DFT (PBEsol) predicts that rhombohedral CdPbTe2 (No. 166) (remark: doubtful) has a N(E) within ~0.2 eV of E_F of 0.127 states/eV per atom. DFT-LDA gives a (11-20)-oriented slab of CHfW (roughly 8 Å in thickness, outermost Hf sites occupied by V) a N(E) within ~0.2 eV of E_F of 0.807 states/eV per atom, a spin polarization P close to the Fermi level of -3.50 % and a highest spin magnetic moment among all atomic sites of 0.346 μ_B. rev-vdW-DF2 gives tetragonal ordered Si2.5Ge1.5C (No. 119) a N(E) within ~0.2 eV of E_F of 0.116 states/eV per atom. DFT (PBEsol) gives CoPdNi (P3m1) a N(E) within ~0.2 eV of E_F of 1.186 states/eV per atom, a mean carrier speed at the Fermi energy of 3.102 10⁵ m/s, a spin polarization P close to the Fermi level of -70.88 % and a highest spin magnetic moment among all atomic sites of 1.850 μ_B. DFT (PBE) predicts that PdNi (R-3m) has a N(E) within ~0.2 eV of E_F of 1.625 states/eV per atom, a mean carrier speed at the Fermi energy of 2.797 10⁵ m/s and a spin polarization P close to the Fermi level of -77.76 %. DFT (PBE) predicts that monoclinic MoNb2W2 (No. 12) has a N(E) within ~0.2 eV of E_F of 0.511 states/eV per atom. DFT (PBEsol) gives the (110) surface of MnCoSn2 (Fm-3m) (8.9 Å film) (remark: not the ground state) a N(E) within ~0.2 eV of E_F of 0.673 states/eV per atom and a highest spin magnetic moment among all atomic sites of 3.509 μ_B. DFT (PBEsol) predicts that the (001) face of orthorhombic Ir2Pd3 (No. 71) (20.3 Å thin film) has a N(E) within ~0.2 eV of E_F of 1.451 states/eV per atom. DFT (PBE) gives the (11-20) face of anti-NiAs-type NNb (4.5 Å thin film) a N(E) within ~0.2 eV of E_F of 0.750 states/eV per atom. PBE+D3 gives the (11-20) face of rhombohedral CGeSi2 (No. 160) (5.3 Å thin film) a N(E) within ~0.2 eV of E_F of 0.486 states/eV per atom. DFT (PBEsol) predicts that a (001)-oriented slab of Fe2MgO3 (roughly 13 Å in thickness, outermost Fe sites occupied by Mn) (remark: doubtful) has a N(E) within ~0.2 eV of E_F of 0.226 states/eV per atom and a highest spin magnetic moment among all atomic sites of 4.190 μ_B. DFT (PBEsol) predicts that the (001) surface of CoNi (Pmmn) (4.3 Å film) has a N(E) within ~0.2 eV of E_F of 1.575 states/eV per atom, a spin polarization P close to the Fermi level of -80.05 % and a highest spin magnetic moment among all atomic sites of 1.934 μ_B. DFT (PBE) gives the (010) face of orthorhombic Ru2Si3WZr3 (No. 38) (11.9 Å thin film) a N(E) within ~0.2 eV of E_F of 0.648 states/eV per atom. DFT (PBE) gives the (100) face of orthorhombic MnO4V (No. 65) (6.4 Å thin film) a N(E) within ~0.2 eV of E_F of 0.274 states/eV per atom and a highest spin magnetic moment among all atomic sites of 2.468 μ_B. DFT (PBEsol) predicts that the (100) surface of Ga2Ta3 (P4/mbm) (6.8 Å film) has a N(E) within ~0.2 eV of E_F of 0.770 states/eV per atom. DFT (PBEsol) gives matlockite-type ClOSm a N(E) within ~0.2 eV of E_F of 2.390 states/eV per atom, a spin polarization P close to the Fermi level of 100 % and a highest spin magnetic moment among all atomic sites of 4.971 μ_B. DFT (PBE) predicts that In2AlP2Sb (I4mm) has a N(E) within ~0.2 eV of E_F of 0.345 states/eV per atom. PBE+D3(BJ) predicts that the (111) face of NaTl-type LiZn (7.1 Å thin film) (remark: doubtful: the k-mesh, or the interpolation on it, may be too coarse) has a N(E) within ~0.2 eV of E_F of 0.328 states/eV per atom. rev-vdW-DF2 gives CdI2-type FeI2 a N(E) within ~0.2 eV of E_F of 1.105 states/eV per atom, a mean carrier speed at the Fermi energy of 1.001 10⁵ m/s, a spin polarization P close to the Fermi level of -96.82 % and a highest spin magnetic moment among all atomic sites of 3.360 μ_B. When it is measured, the ordered moment is 3.7 μB (CdI2 type, for Fe). vdW-DF gives monoclinic CoNiRu (No. 11) a N(E) within ~0.2 eV of E_F of 1.462 states/eV per atom, a spin polarization P close to the Fermi level of -15.75 % and a highest spin magnetic moment among all atomic sites of 0.996 μ_B. vdW-DF2 gives the (100) face of tetragonal AgCuIn4 (No. 97) (13.8 Å thin film) a N(E) within ~0.2 eV of E_F of 0.461 states/eV per atom. DFT (PBEsol) gives fcc La (No. 225) a N(E) within ~0.2 eV of E_F of 1.774 states/eV per atom and a mean carrier speed at the Fermi energy of 4.564 10⁵ m/s. DFT (PBE) gives alpha-Ta a N(E) within ~0.2 eV of E_F of 1.306 states/eV per atom and a mean carrier speed at the Fermi energy of 6.119 10⁵ m/s. DFT (PBE) predicts that the (111) face of cubic Ni (No. 225) (8.0 Å thin film) has a N(E) within ~0.2 eV of E_F of 1.700 states/eV per atom, a spin polarization P close to the Fermi level of -80.05 % and a highest spin magnetic moment among all atomic sites of 0.714 μ_B. DFT-LDA gives the (11-20) face of trigonal Ge7KNa (No. 156) (12.6 Å thin film) a N(E) within ~0.2 eV of E_F of 0.265 states/eV per atom. DFT (PBE) predicts that the (110) face of cubic CoCrFeSi (No. 216) (8.0 Å thin film) (remark: doubtful) has a N(E) within ~0.2 eV of E_F of 0.984 states/eV per atom, a spin polarization P close to the Fermi level of 1.86 % and a highest spin magnetic moment among all atomic sites of 2.432 μ_B. DFT (PBE) predicts that the (110) face of cubic CMo (No. 216) (6.6 Å thin film) has a N(E) within ~0.2 eV of E_F of 0.588 states/eV per atom. r2SCAN meta-GGA predicts that the (010) face of orthorhombic IrPt (No. 59) (5.8 Å thin film) has a N(E) within ~0.2 eV of E_F of 1.396 states/eV per atom. DFT-LDA predicts that the (001) face of tetragonal Al4Co (No. 87) (3.8 Å thin film) (remark: doubtful) has a N(E) within ~0.2 eV of E_F of 0.652 states/eV per atom. r2SCAN meta-GGA predicts that the (100) surface of CoAuSi2 (Pmn21) (7.0 Å film) has a N(E) within ~0.2 eV of E_F of 0.533 states/eV per atom. DFT (PBE) predicts that the (010) surface of Ta2NbC3 (Immm) (4.5 Å film) has a N(E) within ~0.2 eV of E_F of 0.391 states/eV per atom. DFT (PBEsol) gives the (001) face of body-centered cubic Sr (16.3 Å thin film) (remark: doubtful) a N(E) within ~0.2 eV of E_F of 1.414 states/eV per atom.